Compound  Symmetry  Case  Functional  Remark  Result
tetragonal BiOCl  -  neutral V_Cl, vs. pure elements, 24 atoms/cell  LDA  doubtful  formation energy 3.72 eV
TiNb2Mo3  Cmm2  -  PBEsol  -  electronic DOS in a window of about ±0.2 eV centered on the Fermi energy 0.988 states/eV per atom; G_VRH 73.88 GPa; VRH Young's modulus 198.1 GPa; ν_VRH 0.341; aggregate compressional wave velocity VP 5.843 km/s; isotropic aggregate VS 2.872 km/s
CrTe2I  C2/m  neutral V_Cr, vs. pure elements, 24 atoms/cell  HSE06+D3(BJ)  doubtful: it includes the strain energy of another functional's geometry  formation energy 3.30 eV
Sc5Ru4In  P4/mmm  (101) surface plane, d_slab = 12.6 Å  r2SCAN  -  work function Φ 3.65 eV
clausthalite (PbSe)  -  Zr_Pb, on 1 of 16 sublattice sites  r²SCAN+rVV10  doubtful: the moment doesn't fit the electron count, so bands are partly filled on this k-mesh  total spin moment per cell 1 μ_B; maximum spin magnetic moment on a single atom 0.168 μ_B
Ir5Ge7  I4mm  Ru_Ir (5-fold site), on 1 of 15 sublattice sites  r²SCAN-L  doubtful: it includes the strain energy of another functional's geometry  ΔE_sub 0.33 eV
C15 NbCo2  Fd-3m  Ir_Nb, on 1 of 8 sublattice sites  LDA  -  electronic DOS in a window of about ±0.4 eV centered on the Fermi energy 1.487 states/eV per atom
ZrV2SnSe8  C2  two-dimensional (2D) nanosheet, 2 ML  rVV10  -  electronic DOS in a window of about ±0.2 eV centered on the Fermi energy 0.380 states/eV per atom; spin polarization ratio near the Fermi energy 48.48 %; maximum spin magnetic moment on a single atom 0.866 μ_B